Calculated properties

When an O atom (bonded to 1 Ga and 2 Zn; 3.60 Å from the defect) at an O vacancy holding two H (charge +2; as one H on metal and a hydroxyl; the missing O was bonded to 2 Ga and 1 Zn; nearest metals Zn at 1.7 Å, Ga at 1.8 Å, Ga at 3.0 Å, Ga at 3.1 Å and Ga at 3.6 Å) in a-GaZnO (Ga:Zn = 1:1) is calculated with r2SCAN (remark: not checked against measurements; a learned potential made the glass; includes a lasting rearrangement of the glass; without the cell's charged background, about 0.2 eV higher per unit of positive charge; with the core hole its sign may differ), the initial-state O 1s binding energy relative to the average for oxygen in the defect-free film is -0.14 eV and the O 1s binding energy shift without final-state effects, relative to the same atom in the absence of the defect is -0.08 eV.

When an O atom (bonded to 3 Ga; 3.33 Å from the defect) at interstitial H (charge +1; as a hydroxyl; nearest metals Ga at 2.4 Å, Zn at 2.5 Å, Zn at 2.5 Å, Ga at 2.6 Å and Ga at 2.8 Å) in amorphous Ga-Zn oxide (Ga:Zn = 5:1) is calculated with r2SCAN (remark: not checked against measurements; a learned potential made the glass; without the cell's charged background, about 0.2 eV higher per unit of positive charge; with the core hole its sign may differ), the initial-state O 1s binding energy relative to the average for oxygen in the defect-free film is 0.47 eV and the O 1s binding energy shift without final-state effects, relative to the same atom in the absence of the defect is 0.26 eV.

When an O atom (bonded to 2 Ga and 1 Zn; 3.19 Å from the defect) at interstitial H (charge -1; as H on metal; nearest metals Ga at 1.6 Å, Ga at 3.3 Å, Ga at 3.4 Å, Ga at 3.5 Å and Ga at 3.5 Å) in a-GaZnO (Ga:Zn = 2:1) is calculated with r2SCAN (remark: not checked against measurements; a learned potential made the glass; usually not the lowest form at this charge; without the cell's charged background, about 0.2 eV higher per unit of positive charge; with the core hole its sign may differ), the initial-state O 1s binding energy relative to the average for oxygen in the defect-free film is -0.25 eV and the O 1s binding energy shift without final-state effects, relative to the same atom in the absence of the defect is 0.08 eV.

We ran r2SCAN on an O atom (bonded to 2 Ga and 1 Zn; 2.98 Å from the defect) at an O vacancy (charge 0; the missing O was bonded to 3 Ga and 1 Zn; nearest metals Ga at 1.6 Å, Ga at 1.7 Å, Ga at 2.1 Å, Zn at 2.4 Å and Ga at 3.1 Å) in a-GaZnO (Ga:Zn = 1:2) (remark: not checked against measurements; a learned potential made the glass; with the core hole its sign may differ) and found that its initial-state O 1s binding energy relative to the average for oxygen in the defect-free film is -0.04 eV and its O 1s binding energy shift without final-state effects, relative to the same atom in the absence of the defect is -0.19 eV.

When an O atom (bonded to 4 In; 2.93 Å from the defect) at an O vacancy (charge +2; the missing O was bonded to 2 In and 1 Ga; nearest metals Ga at 2.0 Å, In at 2.2 Å, In at 2.6 Å, In at 3.0 Å and Ga at 3.4 Å) in a-InGaO (In:Ga = 2:1) is calculated with r2SCAN (remark: not checked against measurements; a learned potential made the glass; without the cell's charged background, about 0.2 eV higher per unit of positive charge; with the core hole its sign may differ), the initial-state O 1s binding energy relative to the average for oxygen in the defect-free film is 0.29 eV and the O 1s binding energy shift without final-state effects, relative to the same atom in the absence of the defect is -0.07 eV.